Relaxed structures from a DFT study of these cases:
- an O vacancy with added H near the interface of amorphous Al2O3 on amorphous SiO2
- an O vacancy near the interface of amorphous Al2O3 on amorphous SiO2

They can include metastable forms and reference structures, such as a clean host or a free molecule. Learned potentials proposed many of the starting structures, and made any amorphous part.

A periodic cell (Al52HO147Si35, charge +3), relaxed in r2SCAN:
235
Lattice="11 0 0 0 11 0 0 0 24.3453" pbc="T T T"
Al 2.428 8.18 0.122
Al 5.374 1.029 0.183
Al 2.556 2.951 0.168
O 2.939 6.29 0.191
Si 7.161 7.499 0.439
O 4.189 8.686 0.409
O 1.132 1.983 0.473
Al 6.086 4.896 0.612
Si 8.995 5.223 0.581
O 4.082 2.18 0.651
Al 0.861 0.24 0.818
Al 10.584 2.85 0.862
O 2.256 10.124 0.892
O 9.518 1.557 1.163
Al 9.927 7.754 1.198
O 7.714 4.41 1.261
O 6.086 6.598 1.327
O 8.165 8.295 1.487
Al 3.865 9.995 1.635
O 5.181 0.145 1.776
O 2.647 3.894 1.803
O 1.863 7.777 1.775
Al 2.474 6.108 1.945
O 9.712 6.069 1.853
O 5.463 4.144 2.076
Al 4.167 3.041 2.271
O 0.012 3.607 2.425
Al 8.475 1.244 2.461
O 10.607 8.671 2.467
O 0.674 10.925 2.6
Al 1.449 9.244 2.744
O 7.519 10.816 2.867
Al 7.064 4.11 3.029
O 7.106 2.273 3.148
Al 5.486 6.695 3.079
Al 7.531 9.076 3.08
Al 10.445 5.101 3.246
O 3.744 6.382 3.194
Al 5.908 0.822 3.306
Al 1.562 3.681 3.328
O 1.321 5.564 3.308
O 3.22 9.674 3.253
O 6.025 8.3 3.406
O 4.414 1.936 3.632
O 8.742 4.487 3.71
O 9.596 1.507 3.846
Al 0.27 0.904 3.955
O 1.572 2.05 4.101
O 6.29 5.439 4.101
Al 10.29 8.284 4.109
O 2.982 3.993 4.418
O 8.624 8.611 4.433
O 0.965 8.685 4.546
O 10.267 6.534 4.595
Al 2.883 5.738 4.682
O 5.541 10.754 4.72
Al 9.305 2.985 4.779
Al 3.954 9.948 4.839
Al 3.179 2.163 4.983
O 10.715 4.095 5.02
H 0.086 6.35 5.137
Al 8.928 5.451 5.48
O 0.136 10.991 5.496
O 2.977 0.284 5.598
O 3.59 8.458 5.79
O 8.132 3.861 5.908
O 4.261 5.901 5.877
O 7.728 6.691 5.891
Al 6.156 5.765 5.968
Al 1.843 8.247 5.997
O 1.68 6.487 6.097
O 8.273 10.374 6.062
Al 6.578 10.86 6.172
O 9.857 2.138 6.291
Al 7.873 8.5 6.258
Al 9.627 0.413 6.364
Al 1.54 0.027 6.592
O 6.583 1.47 6.634
O 3.362 2.811 6.638
O 5.795 4.201 6.826
Al 10.604 3.754 6.915
O 6.214 9.243 6.878
Al 7.076 3.025 7.011
O 9.906 5.453 6.988
Al 4.086 4.417 7.115
Al 4.285 7.352 7.251
O 1.536 9.394 7.386
O 1.272 4.074 7.5
O 5.906 6.695 7.608
O 1.275 1.329 7.724
O 8.894 8.28 7.819
Al 1.518 5.759 7.972
O 9.906 0.079 8.076
Al 2.339 2.737 8.176
O 3.338 5.967 8.151
Al 9.537 6.636 8.267
O 3.938 8.722 8.4
O 9.992 3.079 8.562
O 0.251 6.828 8.667
Al 5.686 9.474 8.672
Al 10.794 1.497 8.769
O 7.258 3.16 8.783
O 3.91 3.593 8.845
Al 8.925 9.79 8.885
Al 2.377 9.274 9.033
O 7.289 10.38 8.976
O 8.285 5.628 9.054
Al 6.652 6.447 9.344
O 5.053 0.026 9.443
Al 5.623 3.479 9.439
Al 8.754 3.9 9.578
O 6.044 8.121 9.773
O 1.64 2.59 9.855
O 5.495 5.159 9.861
O 1.715 5.291 9.857
O 2.44 10.753 9.983
Al 3.628 5.245 10.057
Al 6.684 0.568 10.221
O 10.948 0.822 10.387
O 1.832 8.051 10.373
Al 0.551 6.65 10.501
O 9.453 9.767 10.551
O 8.313 1.129 10.724
O 5.806 2.348 10.784
Al 1.655 1.158 10.95
O 10.111 4.132 10.882
O 9.894 7.105 10.872
Al 4.116 10.771 10.936
Al 1.248 3.938 11.112
Si 9.592 0.241 11.172
O 4.008 6.694 11.19
O 7.233 6.724 11.237
O 3.139 4.058 11.492
Al 5.666 7.73 11.483
O 4.022 9.1 11.489
O 7.769 3.804 11.552
Si 2.968 7.905 11.585
O 5.884 10.923 11.739
O 3.141 0.844 12.029
Si 8.688 7.008 11.964
O 0.934 5.568 12.117
Si 6.43 3.039 12.163
O 0.919 2.386 12.267
Si 9.221 4.238 12.271
O 10.036 0.545 12.705
O 5.372 4.091 12.803
O 9.032 5.688 12.883
Si 3.742 4.042 13.024
O 2.199 7.644 12.963
O 8.535 8.24 12.996
O 5.915 8.2 13.109
O 6.821 1.872 13.196
Si 6.23 0.346 13.297
Si 10.698 1.916 13.314
O 9.66 3.157 13.347
Si 1.669 6.169 13.475
Si 3.386 1.084 13.67
O 3.407 2.688 13.842
O 2.985 5.251 13.799
Si 7.232 8.665 13.9
O 4.8 0.42 14.043
O 7.239 10.315 13.977
O 2.241 0.311 14.467
O 0.625 6.332 14.657
O 0.113 1.654 14.828
O 7.303 8.023 15.359
Si 1.129 0.66 15.616
Si 0.025 6.531 16.165
O 0.405 10.351 16.16
O 9.835 5.469 16.446
O 10.436 8.021 16.399
O 1.85 1.414 16.809
Si 6.983 7.963 16.946
O 1.25 6.294 17.17
O 5.499 7.368 17.2
Si 10.785 9.344 17.272
O 7.136 9.511 17.478
O 7.894 6.808 17.617
O 8.244 1.254 17.689
O 1.766 3.793 17.685
Si 8.902 5.561 17.787
O 3.283 8.349 17.93
O 8.236 4.071 17.996
O 9.546 10.026 18.032
Si 1.916 2.275 18.16
Si 1.964 5.298 18.211
O 3.528 5.725 18.2
Si 8.076 10.665 18.183
Si 4.321 7.148 18.259
O 0.788 8.949 18.464
Si 8.071 2.589 18.663
O 3.351 2.045 18.876
O 9.84 6.051 19.017
Si 2.289 9.024 19.003
O 0.791 1.773 19.242
O 2.682 10.559 19.197
O 6.591 2.345 19.315
O 1.254 5.353 19.677
O 7.441 10.861 19.682
O 4.821 7.267 19.819
Si 3.398 0.802 19.917
O 9.119 2.511 19.924
O 4.906 0.419 20.23
Si 6.403 1.002 20.224
Si 10.799 5.768 20.285
O 2.474 8.208 20.398
Si 0.849 1.37 20.83
Si 3.794 7.535 21.044
O 2.438 1.189 21.198
O 9.942 4.718 21.163
O 0.014 0.055 21.257
Si 9.671 3.161 21.308
O 0.092 6.914 21.355
O 0.122 2.529 21.697
O 6.622 1.39 21.764
O 3.448 6.206 21.902
O 4.497 8.556 22.093
O 9.935 8.97 22.24
O 8.617 2.888 22.52
Si 10.148 10.533 22.537
Si 0.064 7.87 22.629
O 8.725 0.268 22.74
Si 7.766 1.553 22.875
O 1.559 8.359 23.017
O 2.623 4.043 23.23
Si 3.537 5.358 23.257
Si 5.083 9.176 23.417
O 4.994 10.754 23.457
O 5.074 4.969 23.614
O 6.545 8.526 23.751
O 10.893 10.587 23.96
O 8.057 6.316 24.093
O 10.534 7.251 24.052
O 6.944 1.699 24.284
O 10.065 4.25 24.315

A periodic cell (Al52HO147Si35, charge +1), relaxed in r2SCAN:
235
Lattice="11 0 0 0 11 0 0 0 24.3453" pbc="T T T"
Al 2.393 8.446 0.026
Al 5.354 1.053 0.133
Al 2.519 2.986 0.125
O 2.884 6.384 0.187
Si 7.13 7.453 0.221
O 4.205 8.721 0.327
O 1.079 2.023 0.398
Si 8.944 5.221 0.434
O 4.08 2.224 0.52
Al 6.045 4.851 0.572
O 2.422 10.325 0.568
Al 0.934 0.264 0.717
Al 10.542 2.881 0.854
O 9.445 1.62 1.151
O 7.697 4.398 1.154
O 6.094 6.575 1.175
Al 9.834 7.845 1.23
O 8.07 8.374 1.216
Al 3.869 10.011 1.598
O 5.139 0.227 1.726
O 2.657 3.833 1.741
O 9.573 6.12 1.677
O 1.812 8.014 1.66
Al 2.385 6.344 1.919
O 5.471 4.166 2.078
Al 4.179 3.033 2.174
O 10.927 3.651 2.408
O 0.635 10.889 2.449
Al 8.503 1.29 2.518
O 10.452 8.616 2.625
Al 7.345 9.12 2.787
O 7.495 10.86 2.774
Al 5.426 6.808 2.897
O 5.712 8.523 2.881
Al 1.234 9.21 2.851
Al 7.155 4.143 2.989
Al 10.337 5.254 3.048
O 7.103 2.305 3.099
O 1.223 5.619 3.058
O 3.043 9.871 3.141
Al 5.92 0.901 3.237
Al 1.532 3.737 3.169
O 3.687 6.468 3.169
O 4.433 2.043 3.608
O 8.769 4.472 3.695
O 1.676 2.034 3.813
Al 0.344 0.908 3.851
O 9.616 1.367 3.904
O 6.366 5.659 3.96
O 8.225 8.262 4.03
O 2.781 4.087 4.41
O 10.156 6.339 4.447
Al 10.13 8.113 4.358
O 0.99 8.523 4.473
Al 3.835 10.253 4.638
O 5.517 10.803 4.609
Al 2.942 5.791 4.736
Al 3.149 2.34 4.929
Al 9.399 2.336 5.358
O 10.869 3.263 5.437
Al 9.086 5.202 5.364
O 0.311 10.964 5.381
O 3.021 0.535 5.561
O 3.491 8.774 5.585
Al 7.805 8.211 5.742
O 4.327 5.744 5.816
Al 6.15 5.924 5.763
O 8.31 3.597 5.97
Al 1.795 8.304 5.962
O 7.889 9.992 6.118
Al 6.432 -0.001 6.151
O 8.002 6.4 6.184
O 1.897 6.572 6.201
O 6.053 7.705 6.159
Al 9.68 10.358 6.267
Al 1.616 0.149 6.525
O 6.428 1.637 6.518
O 3.43 2.956 6.632
O 9.454 1.161 6.666
Al 4.65 8.487 6.842
O 10.114 5.301 6.875
Al 7.055 3.104 7.043
O 6.022 4.542 6.999
Al 10.922 3.794 7.068
Al 4.232 4.525 7.189
O 5.493 9.991 7.195
O 1.661 9.513 7.34
O 1.246 1.395 7.698
O 1.459 4.185 7.735
Al 1.71 5.903 7.912
Al 9.462 6.51 7.91
O 10.076 10.379 8.095
Al 2.46 2.758 8.225
Al 10.474 1.183 8.267
O 3.467 5.809 8.334
O 10.05 2.957 8.399
O 8.586 8.059 8.396
O 0.197 6.828 8.542
O 3.964 8.716 8.506
H 7.625 7.977 8.575
O 7.31 3.065 8.849
O 4.122 3.484 8.899
Al 5.628 9.635 8.914
Al 2.398 9.369 8.976
O 8.41 5.519 9.054
Al 8.906 9.662 9.168
O 7.281 10.322 9.264
Al 8.901 3.773 9.458
Al 5.728 3.402 9.602
O 5.055 0.136 9.696
O 6.149 7.926 9.663
Al 6.977 6.239 9.837
O 1.877 2.675 9.934
O 5.663 5.105 10.011
O 2.443 10.782 10.021
O 10.861 0.911 10.142
Al 3.73 5.244 10.073
O 1.713 5.469 10.163
O 1.865 8.133 10.245
Al 0.542 6.826 10.287
Al 6.696 0.611 10.458
Al 1.57 1.191 10.819
O 8.333 1.221 10.799
O 9.993 4.09 10.85
O 9.453 9.815 10.793
O 5.879 2.35 11.011
O 10.108 7.202 11.14
Al 4.053 10.792 11.087
Si 9.656 0.358 11.156
Al 1.43 3.934 11.225
O 4.111 6.719 11.162
O 7.425 6.839 11.418
Si 2.949 7.834 11.476
Al 5.653 7.8 11.485
O 4.02 9.061 11.511
O 3.305 4.124 11.583
O 7.711 3.918 11.842
O 5.904 10.891 11.938
O 3.1 0.84 12.117
O 0.951 2.318 12.2
Si 8.892 7.073 12.188
Si 9.261 4.259 12.306
Si 6.478 3.047 12.404
O 0.891 4.97 12.584
O 10.155 0.579 12.678
O 2.026 7.391 12.701
O 9.174 5.699 13.002
O 5.408 4.05 13.088
O 5.979 8.238 13.103
Si 3.782 4.075 13.157
O 8.629 8.279 13.218
Si 10.77 1.956 13.297
O 6.884 1.842 13.394
O 9.698 3.147 13.356
Si 6.222 0.352 13.481
Si 1.657 5.993 13.544
Si 3.343 1.111 13.73
O 3.303 2.716 13.912
O 3.115 5.331 13.939
Si 7.242 8.671 13.995
O 4.771 0.498 14.173
O 7.197 10.303 14.194
O 2.239 0.278 14.536
O 0.17 1.728 14.824
O 0.722 6.445 14.755
O 7.224 7.95 15.416
Si 1.11 0.691 15.631
Si 0.015 6.588 16.204
O 0.298 10.427 16.156
O 9.809 5.527 16.442
O 10.386 8.067 16.414
O 1.837 1.42 16.837
Si 6.926 7.952 16.999
O 5.447 7.351 17.246
O 1.175 6.351 17.287
Si 10.719 9.402 17.267
O 7.073 9.515 17.493
O 8.2 1.269 17.669
O 1.735 3.827 17.688
O 7.848 6.815 17.678
Si 8.889 5.589 17.794
O 3.239 8.385 17.904
O 8.237 4.09 17.982
O 9.475 10.042 18.048
Si 1.889 2.308 18.166
Si 8.01 10.687 18.182
Si 1.904 5.318 18.275
O 3.464 5.754 18.262
Si 4.255 7.178 18.293
O 0.746 9.042 18.439
Si 8.042 2.609 18.645
O 3.318 2.074 18.889
O 9.836 6.095 19.006
Si 2.241 9.052 18.983
O 0.757 1.805 19.231
O 2.672 10.567 19.237
O 6.547 2.383 19.264
O 1.192 5.311 19.739
O 7.379 10.901 19.673
O 4.756 7.335 19.841
Si 3.36 0.835 19.939
O 9.076 2.518 19.913
O 4.871 0.475 20.244
Si 6.363 1.063 20.213
Si 10.74 5.791 20.314
O 2.359 8.155 20.326
Si 0.808 1.437 20.829
Si 3.693 7.585 21.05
O 9.808 4.761 21.129
O 10.941 0.149 21.244
O 2.392 1.236 21.204
Si 9.622 3.197 21.294
O 0.019 6.92 21.392
O 6.61 1.498 21.722
O 0.106 2.635 21.651
O 3.419 6.265 21.922
O 4.301 8.725 22.016
O 9.895 9.035 22.144
O 8.599 2.918 22.512
Si 10.091 10.583 22.523
Si 0.01 7.951 22.618
O 8.659 0.299 22.728
Si 7.725 1.603 22.874
O 1.522 8.435 22.909
O 2.519 4.121 23.213
Si 3.458 5.417 23.293
Si 5.066 9.195 23.325
O 5.171 10.764 23.374
O 6.463 8.373 23.46
O 4.984 4.951 23.606
O 8.031 6.269 23.884
O 10.859 10.619 23.925
O 10.493 7.437 24.065
O 6.888 1.799 24.244
O 10.071 4.266 24.238

A periodic cell (Al52HO147Si35, charge +1), relaxed in r2SCAN:
235
Lattice="11 0 0 0 11 0 0 0 24.3453" pbc="T T T"
Al 2.367 8.494 0.045
Al 5.305 1.017 0.147
Si 7.121 7.444 0.146
Al 2.495 2.966 0.151
O 2.854 6.314 0.22
O 4.185 8.635 0.25
O 1.067 1.984 0.409
Si 8.92 5.214 0.407
Al 6.002 4.823 0.543
O 4.059 2.21 0.552
Al 1.012 0.227 0.749
O 2.499 10.28 0.663
Al 10.519 2.839 0.84
O 9.392 1.608 1.145
O 7.657 4.393 1.116
O 6.072 6.573 1.103
O 8.025 8.372 1.196
Al 9.821 7.839 1.299
O 9.488 6.106 1.689
O 1.787 8.008 1.677
Al 4.036 9.813 1.702
O 5.158 0.206 1.756
O 2.615 3.789 1.781
Al 2.306 6.314 1.909
O 5.433 4.188 2.085
Al 4.151 3.029 2.191
O 10.884 3.581 2.412
Al 8.495 1.311 2.54
O 0.647 10.875 2.48
O 5.486 8.627 2.592
Al 7.164 9.201 2.619
O 10.423 8.6 2.726
Al 5.305 6.838 2.764
O 7.498 10.872 2.807
Al 7.133 4.162 2.943
Al 1.293 9.223 2.883
Al 10.292 5.196 3.011
O 1.136 5.578 2.996
O 7.082 2.323 3.09
Al 1.48 3.722 3.212
O 3.617 6.469 3.164
O 3.07 9.857 3.2
Al 5.896 0.941 3.264
O 4.42 2.063 3.64
O 8.721 4.44 3.706
O 6.375 5.837 3.837
H 7.609 7.205 3.774
Al 0.335 0.898 3.868
O 9.612 1.388 3.93
O 1.653 2.032 3.892
O 7.802 8.16 3.939
O 2.732 4.102 4.448
O 10.115 6.34 4.354
Al 10.333 8.063 4.463
O 1.097 8.518 4.524
O 5.537 10.83 4.639
Al 3.849 10.298 4.693
Al 2.987 5.787 4.784
Al 3.152 2.373 4.989
Al 9.399 2.449 5.335
O 10.836 3.452 5.352
Al 9.141 5.211 5.378
O 0.303 10.938 5.397
O 3.016 0.562 5.604
O 3.596 8.812 5.638
Al 6.189 5.978 5.735
O 4.399 5.71 5.779
Al 7.858 8.225 5.804
O 7.979 6.404 5.971
Al 1.932 8.327 6.017
O 7.956 10.039 6.012
O 8.372 3.681 6.067
Al 6.48 0.046 6.186
O 1.991 6.592 6.198
O 6.097 7.737 6.223
Al 9.682 10.522 6.265
O 6.558 1.69 6.526
Al 1.611 0.162 6.571
O 9.513 1.289 6.647
O 3.538 2.982 6.683
O 10.276 5.489 6.784
Al 4.734 8.546 6.932
Al 10.994 3.922 7.018
O 6.104 4.621 6.996
Al 7.096 3.178 7.13
Al 4.345 4.57 7.255
O 5.601 10.029 7.257
O 1.698 9.529 7.363
O 1.268 1.477 7.666
O 1.553 4.236 7.687
Al 1.865 5.936 7.941
Al 9.805 6.669 7.933
O 10.085 10.466 8.039
Al 2.537 2.811 8.245
Al 10.511 1.297 8.275
O 3.593 5.901 8.335
O 10.121 3.092 8.354
O 8.743 8.05 8.435
O 4.002 8.78 8.547
O 0.454 6.926 8.564
O 7.339 3.252 8.936
O 8.656 5.623 8.862
O 4.264 3.632 8.97
Al 2.436 9.406 9.035
Al 5.708 9.643 9.005
Al 8.937 9.69 9.123
O 7.337 10.393 9.276
Al 8.962 3.936 9.392
Al 7.669 6.988 9.425
O 6.202 7.953 9.643
O 5.072 0.151 9.719
Al 5.832 3.65 9.837
O 1.948 2.725 9.928
O 2.451 10.876 9.974
O 10.861 1.007 10.105
Al 3.76 5.346 10.136
O 1.814 5.454 10.136
O 1.928 8.221 10.322
O 5.657 5.313 10.376
Al 0.737 6.873 10.351
Al 6.694 0.662 10.497
O 9.54 9.854 10.729
Al 1.594 1.241 10.809
O 8.332 1.242 10.848
O 9.827 4.125 10.89
Si 9.675 0.396 11.13
O 5.924 2.414 11.11
Al 4.059 10.854 11.13
O 7.774 6.785 11.156
O 4.026 6.87 11.156
O 10.313 7.256 11.181
Al 1.546 3.948 11.263
Al 5.868 6.999 11.272
Si 2.963 8.001 11.644
O 3.349 4.155 11.676
O 3.726 9.339 11.888
O 5.858 10.926 11.936
O 3.097 0.992 12.078
O 0.943 2.368 12.169
O 7.614 3.99 12.178
Si 9.058 7.085 12.162
Si 9.197 4.283 12.381
O 0.913 4.991 12.547
O 10.204 0.598 12.645
Si 6.456 2.984 12.596
O 1.981 7.387 12.753
O 6.032 7.795 12.826
O 9.268 5.746 13.039
O 8.609 8.265 13.16
Si 10.782 1.983 13.283
O 5.338 3.901 13.325
Si 3.728 4.044 13.279
O 9.729 3.174 13.392
Si 6.136 0.267 13.5
O 6.9 1.715 13.496
Si 1.634 5.99 13.564
Si 3.265 1.122 13.715
Si 7.116 8.438 13.83
O 3.134 2.711 14.002
O 3.072 5.328 14.024
O 6.939 10.046 14.133
O 4.692 0.529 14.172
O 2.172 0.223 14.475
O 0.16 1.719 14.815
O 0.662 6.39 14.764
O 7.079 7.745 15.283
Si 1.07 0.64 15.594
O 0.241 10.382 16.118
Si 10.963 6.533 16.206
O 10.333 8.011 16.412
O 9.773 5.459 16.459
O 1.804 1.343 16.822
Si 6.858 7.859 16.877
O 5.383 7.286 17.218
Si 10.669 9.361 17.235
O 1.117 6.3 17.298
O 7.052 9.44 17.324
O 8.136 1.216 17.626
O 7.79 6.76 17.611
O 1.648 3.758 17.715
Si 8.832 5.545 17.79
O 3.177 8.314 17.889
O 8.186 4.04 17.992
O 9.42 9.998 18.014
Si 7.94 10.611 18.083
Si 1.834 2.229 18.152
Si 1.836 5.257 18.279
O 3.401 5.68 18.256
Si 4.196 7.106 18.266
O 0.698 9.027 18.418
Si 7.997 2.544 18.621
O 3.266 2.017 18.881
O 9.75 6.08 19.022
Si 2.191 8.999 18.964
O 0.713 1.696 19.222
O 2.659 10.501 19.236
O 6.513 2.31 19.267
O 7.272 10.781 19.564
O 1.121 5.285 19.745
O 4.694 7.262 19.818
Si 3.317 0.783 19.934
O 9.039 2.441 19.888
Si 6.334 0.967 20.179
O 4.823 0.445 20.276
Si 10.668 5.759 20.319
O 2.296 8.105 20.315
Si 0.769 1.376 20.826
Si 3.642 7.548 21.024
O 9.738 4.706 21.111
O 2.352 1.181 21.203
O 10.916 0.097 21.304
Si 9.577 3.138 21.262
O 10.948 6.853 21.448
O 0.068 2.595 21.62
O 6.669 1.327 21.688
O 3.371 6.256 21.944
O 4.284 8.715 21.942
O 9.869 8.991 22.229
O 8.57 2.858 22.499
Si 10.103 10.536 22.603
Si 10.986 7.894 22.665
O 8.684 0.254 22.867
Si 7.712 1.538 22.882
O 1.502 8.389 22.93
O 2.48 4.083 23.224
Si 3.411 5.387 23.298
Si 5.029 9.166 23.265
O 6.455 8.378 23.403
O 5.123 10.732 23.385
O 4.944 4.912 23.584
O 8.034 6.266 23.837
O 10.918 10.555 23.988
O 10.495 7.41 24.141
O 6.826 1.782 24.215
O 10.055 4.25 24.248

A periodic cell (Al52HO147Si35, charge -1), relaxed in r2SCAN:
235
Lattice="11 0 0 0 11 0 0 0 24.3453" pbc="T T T"
Al 5.325 1.112 0.103
Al 2.474 3.03 0.111
O 4.013 8.81 0.073
Si 7.069 7.482 0.183
O 0.978 2.112 0.305
O 4.044 2.266 0.436
O 3.057 6.189 0.405
Si 8.875 5.28 0.483
O 2.429 10.55 0.607
Al 5.995 4.903 0.677
Al 0.879 0.399 0.764
Al 10.488 2.971 0.878
O 8.018 8.505 1.087
O 9.425 1.672 1.182
O 7.659 4.45 1.225
Al 9.777 7.907 1.24
O 6.13 6.638 1.258
O 1.845 8.176 1.578
O 5.131 0.379 1.725
O 9.483 6.197 1.717
Al 4.014 9.943 1.651
O 2.583 3.687 1.778
Al 2.463 6.545 1.995
O 5.425 4.111 2.099
Al 4.134 2.981 2.154
O 5.349 8.854 2.284
O 10.89 3.732 2.426
O 0.593 0.002 2.479
Al 7.056 9.322 2.468
Al 8.497 1.388 2.577
O 10.429 8.685 2.607
Al 1.256 9.333 2.821
O 7.476 10.959 2.777
O 1.226 5.713 2.974
Al 5.595 7.102 3.022
Al 7.102 4.215 3.084
Al 10.311 5.335 3.069
O 3.011 10.014 3.128
O 7.1 2.374 3.191
Al 1.514 3.841 3.198
Al 5.875 1.003 3.291
O 3.777 6.682 3.278
O 4.387 2.082 3.651
O 7.149 8.072 3.676
O 8.759 4.515 3.788
Al 0.339 0.977 3.915
O 9.633 1.501 3.939
O 1.605 2.154 3.937
O 6.291 5.626 3.991
O 2.793 4.183 4.407
O 10.101 6.481 4.402
Al 10.274 8.247 4.409
O 1.059 8.614 4.409
O 5.465 10.836 4.616
Al 3.744 10.358 4.663
Al 3.112 5.854 4.783
Al 3.126 2.451 4.989
Al 9.4 2.595 5.325
Al 7.588 8.317 5.359
O 0.315 10.991 5.418
O 10.835 3.577 5.465
Al 9.092 5.376 5.455
O 2.992 0.655 5.595
O 3.378 8.915 5.625
Al 6.157 5.958 5.808
O 4.398 5.636 5.909
O 7.919 6.623 6.028
O 5.887 7.77 6.031
Al 1.628 8.366 6.036
O 7.807 10.028 6.016
O 8.357 3.784 6.124
O 2.09 6.612 6.14
Al 9.576 10.542 6.097
Al 6.361 0.064 6.192
O 6.495 1.721 6.48
Al 1.63 0.202 6.595
O 9.439 1.322 6.564
O 3.469 3.017 6.716
Al 4.572 8.578 6.835
O 10.19 5.652 6.907
Al 10.888 4.073 7.13
O 6.135 4.61 7.111
Al 7.113 3.152 7.167
Al 10.594 7.323 7.247
O 5.462 10.035 7.248
Al 4.387 4.497 7.337
H 8.36 7.564 7.471
O 1.752 9.655 7.46
O 1.232 1.498 7.688
O 1.488 4.287 7.775
Al 2.023 5.947 7.816
O 9.982 10.456 7.906
Al 10.456 1.28 8.174
Al 2.454 2.829 8.256
O 8.819 7.906 8.309
O 10.075 3.051 8.363
O 3.639 5.803 8.436
O 3.994 8.641 8.55
O 0.745 6.943 8.577
O 8.369 5.339 8.882
O 7.295 2.978 8.975
O 4.264 3.53 9.024
Al 5.671 9.496 8.963
Al 8.877 9.656 8.981
Al 2.447 9.333 9.07
O 7.286 10.299 9.194
Al 8.894 3.818 9.432
Al 7.775 6.793 9.43
O 6.303 7.818 9.605
O 5.05 10.981 9.762
Al 5.837 3.534 9.865
O 10.843 0.904 10.039
O 1.939 2.673 9.964
O 2.458 10.774 10.07
Al 3.77 5.249 10.225
Al 0.821 6.79 10.34
O 1.863 5.365 10.351
O 1.974 8.175 10.43
Al 6.669 0.547 10.473
O 5.653 5.173 10.488
O 9.54 9.709 10.576
O 8.319 1.07 10.843
Al 1.568 1.159 10.767
O 9.828 3.976 10.916
Si 9.681 0.242 11.047
O 5.921 2.295 11.155
O 7.856 6.716 11.176
O 4.089 6.816 11.19
O 10.409 7.126 11.225
Al 4.055 10.738 11.19
Al 5.935 6.887 11.257
Al 1.578 3.846 11.358
Si 3.009 7.912 11.722
O 3.384 4.015 11.783
O 3.736 9.26 12.036
O 5.896 10.803 11.953
O 3.178 0.938 12.125
O 0.947 2.208 12.175
O 7.613 3.887 12.223
Si 9.139 6.955 12.182
Si 9.206 4.141 12.397
O 10.216 0.413 12.572
Si 6.47 2.859 12.627
O 0.958 4.775 12.739
O 2.061 7.231 12.827
O 6.111 7.686 12.826
O 9.314 5.605 13.059
Si 10.764 1.8 13.242
O 8.699 8.13 13.205
O 9.71 2.989 13.385
O 5.37 3.74 13.427
Si 3.761 3.905 13.374
Si 6.188 0.147 13.506
O 6.954 1.591 13.515
Si 1.702 5.853 13.645
Si 3.327 1.004 13.75
Si 7.189 8.326 13.829
O 3.158 2.578 14.11
O 3.138 5.199 14.138
O 7.015 9.935 14.136
O 4.758 0.409 14.217
O 2.233 0.082 14.496
O 0.14 1.517 14.773
O 0.738 6.337 14.831
O 7.115 7.658 15.302
Si 1.114 0.527 15.576
Si 0.015 6.466 16.248
O 0.308 10.289 16.179
O 9.812 5.399 16.464
O 10.375 7.938 16.48
O 1.843 1.315 16.759
Si 6.885 7.784 16.887
O 5.416 7.193 17.237
Si 10.708 9.291 17.291
O 7.08 9.367 17.344
O 1.144 6.222 17.364
O 8.19 1.145 17.62
O 7.825 6.698 17.634
O 1.617 3.675 17.776
Si 8.87 5.485 17.79
O 3.175 8.16 17.863
O 8.22 3.981 17.957
Si 1.839 2.129 18.129
O 9.445 9.924 18.053
Si 7.967 10.548 18.096
Si 1.859 5.169 18.334
O 3.437 5.556 18.287
Si 4.224 6.99 18.281
O 0.735 8.989 18.485
Si 8.046 2.49 18.596
O 3.265 1.943 18.876
O 9.791 6.005 19.023
Si 2.254 8.909 18.952
O 0.727 1.488 19.147
O 2.832 10.388 19.137
O 6.549 2.273 19.206
O 7.283 10.75 19.566
O 1.151 5.226 19.8
O 4.728 7.184 19.822
Si 3.356 0.691 19.907
O 9.086 2.419 19.862
Si 6.376 0.969 20.176
O 4.864 0.474 20.319
Si 10.689 5.711 20.343
O 2.352 8.049 20.317
Si 0.775 1.299 20.776
Si 3.723 7.573 21.049
O 9.733 4.676 21.131
O 2.335 0.991 21.153
Si 9.677 3.094 21.232
O 10.787 0.174 21.351
O 0.231 2.662 21.435
O 10.954 6.843 21.428
O 6.773 1.415 21.64
O 4.364 8.865 21.784
O 3.49 6.386 22.089
O 9.86 8.983 22.181
O 8.809 2.682 22.52
Si 10.977 7.895 22.639
Si 10.035 10.509 22.64
O 8.575 0.118 22.948
Si 7.76 1.51 22.9
O 1.476 8.458 22.858
O 2.585 4.152 23.184
Si 5.008 9.243 23.196
O 5.244 10.797 23.346
Si 3.546 5.428 23.4
O 6.34 8.322 23.402
O 5.098 4.962 23.591
O 8.001 6.31 23.883
O 10.889 10.542 24.002
O 10.501 7.433 24.109
O 6.863 1.857 24.184
O 9.988 4.332 24.251
Al 2.234 8.87 24.318
